Task: estimate the r2SCAN meta-GGA result for Hf4Ni3Cu (#25).
Answer: Drude plasma frequency 3.05 eV, r.m.s. Fermi speed 3.09 ×10⁵ m/s, ρ·λ 17.8 ×10⁻¹⁶ Ω m², ħω_p,min 2.51 eV, ωp,max 3.80 eV and ρλ along the most favorable axis 12.0 ×10⁻¹⁶ Ω m²

Task: estimate the r2SCAN meta-GGA result for NbV5Ir2 (#115).
Answer: Drude plasma frequency 3.93 eV, r.m.s. Fermi speed 4.22 ×10⁵ m/s, ρ·λ 13.8 ×10⁻¹⁶ Ω m², ħω_p,min 3.90 eV, ωp,max 3.98 eV and ρλ along the most favorable axis 13.7 ×10⁻¹⁶ Ω m²

Task: estimate the r2SCAN meta-GGA result for Pd3BiAs (#71).
Answer: Drude plasma frequency 4.28 eV, r.m.s. Fermi speed 5.31 ×10⁵ m/s, ρ·λ 15.2 ×10⁻¹⁶ Ω m², ħω_p,min 4.00 eV, ωp,max 4.69 eV and ρλ along the most favorable axis 13.0 ×10⁻¹⁶ Ω m²

Task: estimate the r²SCAN+rVV10 result for CaLa3Y2Te6 (#12).
Answer: Drude plasma frequency 3.83 eV, r.m.s. Fermi speed 5.50 ×10⁵ m/s, ρ·λ 19.7 ×10⁻¹⁶ Ω m², ħω_p,min 3.44 eV, ωp,max 4.25 eV and ρλ along the most favorable axis 16.6 ×10⁻¹⁶ Ω m²

Task: estimate the r2SCAN meta-GGA result for Ti2TaGaC2 (P63/mmc).
Answer: Drude plasma frequency 3.21 eV, r.m.s. Fermi speed 3.74 ×10⁵ m/s, ρ·λ 19.7 ×10⁻¹⁶ Ω m², ħω_p,min 3.19 eV, ωp,max 3.22 eV and ρλ along the most favorable axis 19.4 ×10⁻¹⁶ Ω m²

Task: estimate the r2SCAN meta-GGA result for SrRhCu2 (#166).
Answer: Drude plasma frequency 4.37 eV, r.m.s. Fermi speed 5.28 ×10⁵ m/s, ρ·λ 14.5 ×10⁻¹⁶ Ω m², ħω_p,min 2.87 eV, ωp,max 4.95 eV and ρλ along the most favorable axis 11.0 ×10⁻¹⁶ Ω m²

Q: What does r2SCAN meta-GGA give for Hf2IrCu (#123)?
A: The Drude plasma frequency is 4.24 eV, the r.m.s. Fermi speed is 4.05 ×10⁵ m/s, the ρ·λ is 12.6 ×10⁻¹⁶ Ω m², the ħω_p,min is 4.00 eV, the ωp,max is 4.68 eV and the ρλ along the most favorable axis is 11.1 ×10⁻¹⁶ Ω m².

Q: What does r2SCAN meta-GGA give for Ba2PdGa10 (I4/mmm)?
A: The Drude plasma frequency is 4.15 eV, the r.m.s. Fermi speed is 6.73 ×10⁵ m/s, the ρ·λ is 20.4 ×10⁻¹⁶ Ω m², the ħω_p,min is 2.57 eV, the ωp,max is 4.75 eV and the ρλ along the most favorable axis is 16.1 ×10⁻¹⁶ Ω m².

Task: estimate the r2SCAN meta-GGA result for NiAuSb4 (P21/c).
Answer: Drude plasma frequency 4.13 eV, r.m.s. Fermi speed 5.45 ×10⁵ m/s, ρ·λ 16.9 ×10⁻¹⁶ Ω m², ħω_p,min 4.05 eV, ωp,max 4.27 eV and ρλ along the most favorable axis 15.8 ×10⁻¹⁶ Ω m²

Task: estimate the r2SCAN meta-GGA result for Sc5P4S (I4/m).
Answer: Drude plasma frequency 3.62 eV, r.m.s. Fermi speed 7.03 ×10⁵ m/s, ρ·λ 26.7 ×10⁻¹⁶ Ω m², ħω_p,min 3.55 eV, ωp,max 3.75 eV and ρλ along the most favorable axis 24.6 ×10⁻¹⁶ Ω m²

Q: What does r2SCAN meta-GGA give for NbRhPt4 (#12)?
A: The Drude plasma frequency is 4.42 eV, the r.m.s. Fermi speed is 3.66 ×10⁵ m/s, the ρ·λ is 10.1 ×10⁻¹⁶ Ω m², the ħω_p,min is 4.29 eV, the ωp,max is 4.56 eV and the ρλ along the most favorable axis is 9.31 ×10⁻¹⁶ Ω m².

Q: What does r2SCAN meta-GGA give for NiSn4 (#70)?
A: The Drude plasma frequency is 4.38 eV, the r.m.s. Fermi speed is 6.43 ×10⁵ m/s, the ρ·λ is 17.9 ×10⁻¹⁶ Ω m², the ħω_p,min is 4.16 eV, the ωp,max is 4.57 eV and the ρλ along the most favorable axis is 17.1 ×10⁻¹⁶ Ω m².